Computed values

Calculations on FeCo$_{7}$ (#166) with r²SCAN yield a density of 8.97 g/cm³, an energy above competing phases of 74 meV/atom, a cohesive energy of 4.70 eV/atom and a states at Fermi level of 0.70 per eV per atom.
Calculations on CdThBr$_{6}$ (#163) with HSE yield a calculated least direct gap of 4.75 eV.
With r2SCAN+U, we obtain for cobalt dioxide (#141) a largest atomic moment of 1.01 μB, a magnetisation of 0.00 T and a lead of parallel spins over the best other order of -7 meV per magnetic atom.
With r2SCAN+rVV10, we obtain for CsHgPO$_{4}$ (#5) a density of 5.33 g/cm³ and a cohesive energy of 4.23 eV/atom.
Calculations on Rb$_{2}$Co$_{2}$O$_{5}$ (#12) with r2SCAN+rVV10 yield a net moment of 0.0 μB per atom.
With r2SCAN+rVV10, we obtain for CsNiCrCl6 (Cmc21) an energy of formation of -1.5 eV per atom.
Calculations on CsSrLaWO$_{6}$ (#216) with r²SCAN yield an energy of formation of -2.8 eV per atom.
With GGA-PBE, we obtain for AgCuF3 (Pnma) an energy of formation of -1.3 eV per atom.
With HSE, we obtain for Ba$_{2}$TaMoO$_{6}$ (#225) a net moment of 0.0 μB per atom.
Calculations on SrAlSiH (#156) with r²SCAN yield a density of 3.12 g/cm³, an energy above competing phases of -54 meV/atom and a cohesive energy of 3.62 eV/atom.
Calculations on TlHgF$_{2}$ (#129) with HSE yield a calculated band gap of 2.4 eV.
Calculations on MgIrSn$_{4}$ (#140) with r²SCAN yield an energy of formation of -0.1 eV per atom.